Calculated properties

r2SCAN run on monoclinic Cr3Rh7 (C2/m, #12), (40-1)-oriented surface finished: surface formation energy = 2.59 J/m^2
r2SCAN+rVV10 run on orthorhombic Ba6Bi3O (Cmc2_1, #36), (110)-oriented surface finished: surface formation energy = 0.45 J/m^2
r2SCAN+rVV10 run on hexagonal BaZnSiO4 (P6_3, #173), (11-21)-oriented surface (remark: perhaps lowered by a distortion) finished: surface formation energy = 1.28 J/m^2
r2SCAN run on cubic Sc3ZrN3 (I-43m, #217), (100)-oriented surface finished: surface formation energy = 1.41 J/m^2
r2SCAN+rVV10 run on SrGaGeH (P3m1), (01-11) surface (remark: may be polar) finished: surface formation energy = 1.12 J/m^2
r2SCAN run on orthorhombic LiSrTl4 (Cmcm, #63), (112)-oriented surface finished: surface formation energy = 0.50 J/m^2
r2SCAN+rVV10 run on orthorhombic In3SnI5 (P2_12_12_1, #19), (111)-oriented surface (remark: perhaps lowered by a distortion) finished: surface formation energy = 0.23 J/m^2
r2SCAN+rVV10 run on perovskite BaHfS3, (120)-oriented surface finished: surface formation energy = 0.85 J/m^2
r2SCAN run on tetragonal CuCdAuSiSe4 (I-4, #82), (105)-oriented surface finished: surface formation energy = 0.27 J/m^2
r2SCAN+rVV10 run on tetragonal Al2SbAs (I-42d, #122), (110)-oriented surface finished: surface formation energy = 0.84 J/m^2
r2SCAN run on cubic ZrRh3B (Pm-3m, #221), (210)-oriented surface finished: surface formation energy = 2.36 J/m^2
r2SCAN run on AuCu3-type ScIn3 (Pm-3m, #221), (110)-oriented surface finished: surface formation energy = 0.76 J/m^2
r2SCAN+rVV10 run on tetragonal CaZn2Ge2 (I4/mmm, #139), (114)-oriented surface finished: surface formation energy = 0.80 J/m^2
r2SCAN run on rhombohedral Fe6Co (R-3m, #166), (21-37)-oriented surface finished: surface formation energy = 2.70 J/m^2
r2SCAN run on orthorhombic Ti2GaGe3 (Amm2, #38), (104)-oriented surface finished: surface formation energy = 1.42 J/m^2
r2SCAN run on cubic Zn3BeTe4 (P-43m, #215), (211)-oriented surface finished: surface formation energy = 0.50 J/m^2
r2SCAN+rVV10 run on orthorhombic ZrCoP (Pnma, #62), (210)-oriented surface, non-spin-polarized finished: surface formation energy = 2.23 J/m^2
r2SCAN run on monoclinic Ag2SiSe3 (Cc, #9), (110)-oriented surface finished: surface formation energy = 0.35 J/m^2
r2SCAN run on monoclinic Fe8Co2Ga (C2/m, #12), (111)-oriented surface finished: surface formation energy = 2.47 J/m^2
r2SCAN+rVV10 run on trigonal Bi4GaTe7 (P-3m1, #164), (0001)-oriented surface finished: surface formation energy = 0.16 J/m^2
r2SCAN run on LiCl (P63mc), (21-30) surface finished: surface formation energy = 0.27 J/m^2
r2SCAN run on trigonal CaZn2Sb2 (P-3m1, #164), (0001)-oriented surface finished: surface formation energy = 0.33 J/m^2
r2SCAN run on monoclinic La5AlSi2O13 (Pm, #6), (011)-oriented surface finished: surface formation energy = 1.19 J/m^2
PBEsol run on tetragonal Pd3Pt2 (I4/mmm, #139), (103)-oriented surface finished: surface formation energy = 1.94 J/m^2